DFT results

We ran r2SCAN on Cl on O's site in amorphous In-Zn oxide (In:Zn = 1:2) (at an O site originally bonded to Zn at 2.02 Å, Zn at 2.04 Å, In at 2.09 Å, In at 2.16 Å) (remark: a learned potential made the glass; not checked against measurements; one site in one model) and found that its reaction energy of filling the O vacancy (negative if favourable) (from ½Cl2, charge 0 when empty and +1 when filled, Fermi level at the conduction band minimum) is -2.16 eV and its reaction energy of filling the O vacancy (negative if favourable) (from ½Cl2, charge +2 when empty and +1 when filled, Fermi level at the conduction band minimum) is -1.35 eV. When the N dopant at the O site of amorphous In-Ga-O with cation ratio In:Ga = 1:1 (mean over sites) is calculated with HSE06 (remark: a learned potential made the glass; not checked against measurements, and a related check on crystals missed), the reaction energy of filling the O vacancy (negative if favourable) (from ½N2, charge 0 when empty and -1 when filled, Fermi level at the conduction band minimum) is 0.35 eV and the reaction energy of filling the O vacancy (negative if favourable) (from ½N2, charge +2 when empty and -1 when filled, Fermi level at the conduction band minimum) is 0.23 eV. We ran DD-PBE0 on the F dopant at the O site of amorphous In-Zn-O with cation ratio In:Zn = 1:3 (at an O site originally bonded to Zn at 1.93 Å, Zn at 2.02 Å, Zn at 2.03 Å, In at 2.11 Å) (remark: a learned potential made the glass; not checked against measurements; one site in one model) and found that its reaction energy of filling the O vacancy (negative if favourable) (from ½F2, charge 0 when empty and +1 when filled, Fermi level at the conduction band minimum) is -3.75 eV and its reaction energy of filling the O vacancy (negative if favourable) (from ½F2, charge +2 when empty and +1 when filled, Fermi level at the conduction band minimum) is -4.64 eV. When a substitutional chlorine impurity (Cl_O) in amorphous In-Ga-Zn-O of composition In:Ga:Zn = 1:4:1 (at an O site originally bonded to Ga at 1.83 Å, Ga at 1.87 Å, In at 2.25 Å) is calculated with HSE06 (remark: a learned potential made the glass; not checked against measurements; one site in one model), the reaction energy of filling the O vacancy (negative if favourable) (from ½Cl2, charge 0 when empty and +1 when filled, Fermi level at the conduction band minimum) is -1.93 eV and the reaction energy of filling the O vacancy (negative if favourable) (from ½Cl2, charge +2 when empty and +1 when filled, Fermi level at the conduction band minimum) is -2.78 eV.